Within r2SCAN+D4, a (110) slab of monoclinic As2Cs2Ga2O [C2/m, #12] (11.4 Å film) is found to have a conduction band minimum below the vacuum level of 1.43 eV.

Within TM, a (010) slab of monoclinic Al3As4In2P [Cm, #8] (6.1 Å film) is found to have a conduction band minimum below the vacuum level of 4.78 eV.

Within GGA-PBEsol, the (110) surface of NaH3ZnO3 [P42bc] (7.6 Å film) is found to have a conduction band minimum below the vacuum level of 3.02 eV.

Within TM, a (010) slab of orthorhombic BeBr3Cs [Cmc21, #36] (21.4 Å film) (remark: doubtful: the cells may differ in a second way, such as a distortion that only some of them made, so their differences needn't come from the stated change) is found to have a conduction band minimum below the vacuum level of 1.83 eV.

Within r²SCAN, a (010) slab of monoclinic Cd2CuGaS4 [Cm, #8] (9.7 Å film) is found to have a conduction band minimum below the vacuum level of 3.98 eV.

A (101) slab of tetragonal Bi2CoTi4 [I4/mcm, #140] (4.4 Å film) was studied in HSE (remark: doubtful), where its conduction band minimum below the vacuum level equals 4.02 eV.

A (001) slab of cubic sodium hydride [Fm-3m, #225] (14.3 Å film) was studied in r²SCAN, where its conduction band minimum below the vacuum level equals 0.60 eV.

Within HISS, a (110) slab of monoclinic O3SrTc [C2/m, #12] (10.4 Å film) is found to have a conduction band minimum below the vacuum level of 2.64 eV.

Within vdW-DF3-opt1, a neutral missing Si atom (v_Si) (site 2 of 2) in a sheet of silicon diarsenide (48-atom cell) is found to have a conduction band minimum below the vacuum level of 5.03 eV.

A (010) slab of orthorhombic MgS2Zn [Pnma, #62] (5.5 Å film) was studied in r2SCAN+D3(BJ)-ATM, where its conduction band minimum below the vacuum level equals 3.28 eV.

The (311) surface of diamond cubic Si [Fd-3m] (9.8 Å film, hydrogen-capped) was studied in DFT-LDA, where its conduction band minimum below the vacuum level equals 3.88 eV.

Within r2SCAN+D3(BJ), an atomically thin sheet of rhombohedral strontium iodide [R-3m, #166] (2 layers) is found to have a conduction band minimum below the vacuum level of 2.57 eV.

A (10-11) slab of ilmenite-type zinc metagermanate [R-3, #148] (16.5 Å film) was studied in HSEsol, where its conduction band minimum below the vacuum level equals 4.64 eV.

An atomically thin sheet of rhombohedral GaInSTe [R3m, #160] (1 layer) was studied in rVV10 (remark: doubtful), where its conduction band minimum below the vacuum level equals 4.89 eV.

Within GGA-PBEsol, a (110) slab of cubic AgCs2F6Rh [Fm-3m, #225] (6.2 Å film) is found to have a conduction band minimum below the vacuum level of 4.09 eV.

A (100) slab of orthorhombic AsLa5P4 [Immm, #71] (8.5 Å film) was studied in HSE, where its conduction band minimum below the vacuum level equals 3.01 eV.

Within LDA+SOC, an atomically thin sheet of monoclinic SbSe2 [C2/m, #12] (4 layers) is found to have a conduction band minimum below the vacuum level of 4.39 eV.

A (10-11) slab of trigonal BaMg2O8P2 [P-3, #147] (12.0 Å film) was studied in HSE, where its conduction band minimum below the vacuum level equals 1.49 eV.

Within r²SCAN, a (001) slab of monoclinic N3NbSr2 [C2/c, #15] (12.5 Å film) is found to have a conduction band minimum below the vacuum level of 1.87 eV.

A (100) slab of orthorhombic MgSb2Sr2 [Cmc21, #36] (4.7 Å film) was studied in r²SCAN, where its conduction band minimum below the vacuum level equals 2.97 eV.

Within HSE, a (001) slab of cubic CdF6Hf [Fm-3m, #225] (8.4 Å film) is found to have a conduction band minimum below the vacuum level of 3.95 eV.

Within GGA-PBEsol, a Hg substitutional on Au (Hg_Au) in a sheet of Au2F8Sn (1 in 6) is found to have a conduction band minimum below the vacuum level of 7.85 eV.

A (010) slab of monoclinic MgTe4Y2 [C2/m, #12] (4.3 Å film) was studied in GGA-PBEsol, where its conduction band minimum below the vacuum level equals 3.87 eV.

An atomically thin sheet of BrHHfS was studied in HSEsol (remark: doubtful), where its conduction band minimum below the vacuum level equals 4.03 eV.

A sheet of HfZr2TiS8 [Pm] (2 layers) was studied in r2SCAN+rVV10, where its conduction band minimum below the vacuum level equals 5.62 eV.

Within GGA-PBEsol, a (11-20) slab of trigonal BaFeO6Te [P312, #149] (5.1 Å film) is found to have a conduction band minimum below the vacuum level of 5.73 eV.

Within DFT-LDA, a (11-20) slab of trigonal AlBInP3 [P3m1, #156] (7.4 Å film) is found to have a conduction band minimum below the vacuum level of 4.59 eV.

A (110) slab of orthorhombic AsBiSe [Pnma, #62] (5.2 Å film) was studied in mBEEF, where its conduction band minimum below the vacuum level equals 3.43 eV.

The (010) surface of α-OsP4 [P21/c] (4.7 Å film) was studied in HSE, where its conduction band minimum below the vacuum level equals 4.85 eV.

The (100) surface of K3F2Br [Immm] (10.7 Å film) was studied in HSEsol, where its conduction band minimum below the vacuum level equals 1.03 eV.

A (010) slab of monoclinic Fr2I5Na3 [C2/m, #12] (7.4 Å film) was studied in r²SCAN, where its conduction band minimum below the vacuum level equals 1.74 eV.

Within GGA-PBEsol, the (110) surface of Ga2PSb [I-42d] (4.1 Å film) is found to have a conduction band minimum below the vacuum level of 3.78 eV.